Calculated properties

| Compound | Symmetry | Case | Method | Remark | Result |
|---|---|---|---|---|---|
| cerium oxytelluride (Ce2O2Te) | I4/mmm, no. 139 | - | DFT-r2SCAN | - | energy above hull (E_hull) 0.0 meV/atom; cohesive energy 6.39 eV per atom; theoretical density 6.77 g/cm3; DFT+SOC formation energy -3.209 eV per atom |
| ordered RuAs1.5P0.5 | Pm, no. 6 | - | HSE06 with spin–orbit coupling | - | ni(600 K) 1.3e+16 cm^-3; ni(900 K) 4.9e+17 cm^-3 |
| kesterite copper zinc germanium selenide | - | holes | r2SCAN with spin–orbit coupling | The undoped crystal's own electrons and holes change the coefficient by 10 μV/K or more up to 10¹⁹ per cm³ at 600 K and up to 10²⁰ at 900 K, and the second set's often at heavier doping and lower temperature too. Those values, of which some even have their sign reversed, hang on the gap, and on giving electrons and holes the same relaxation time. r2SCAN usually makes a gap too narrow. HSE06 gives these bands a gap of 0.99 eV | largest ratio of power factor to scattering time at room temperature with a thermopower of at least 100 μV/K in magnitude 11 ×10¹⁰ W/(m K² s) |
| Zr2Se3S3 | Pm | - | r2SCAN+rVV10 | - | mean on-site interatomic force constant (IFC) for Zr 222 N/m; mean on-site interatomic force constant (IFC) for Se 136 N/m; mean on-site interatomic force constant (IFC) for S 147 N/m |